Computed values

We ran PBEsol on r2SCAN+rVV10 geometries on a free-standing (101) film of 6 cation layers cut from tetragonal (P42/nmc) ZrO2 (indexed on a 3.6 × 3.6 × 5.2 Å cell, bare, doped with 1 Sn for Zr per 45 Å² cell, dopants in the middle layers) (remark: not checked against measurements) and found that its solution energy (taking up rutile SnO2 and giving off monoclinic ZrO2) is 0.345 eV per Sn and its absolute value of the change in the vacuum potential jump on dopant incorporation is 0.02 eV.